Simulation summary

## ZnPd₃Ag₂ (P4/mmm, tetragonal)
DFT-LDA results
near-Fermi-level density of states (DOS, window half-width ≈ 0.2 eV): 0.311 states/eV per atom

## AlMo₃W₃Ta (R3, rhombohedral), at the lattice parameters of TaNb₃Mo₃Al
r²SCAN results
near-Fermi-level density of states (DOS, window half-width ≈ 0.2 eV): 0.798 states/eV per atom